Computed values

| Formula | Space group | Method | Remark | Magnetization M [μB/atom] |
|---|---|---|---|---|
| Ag2IrO2(AsO4) | C2/m | DFT-r2SCAN | - | 0.00 |
| Co3Si | #194 | DFT-PBE | - | 0.00 |
| praseodymium orthotantalate (PrTaO4) | #13 | DFT-r2SCAN | 4f moments left out | 0.00 |
| Rb4CrS4 | #114 | DFT-PBE | - | 0.00 |
| LiBa(BF4)F2 | P21 | DFT-PBE | - | 0.00 |
| Li3Ni2O2F3 | #139 | B3LYP | - | 0.00 |
| AcMgTl2 | #225 | DFT-r2SCAN | - | 0.00 |
| YVO3 | Pnma | DFT-PBE | - | 0.40 |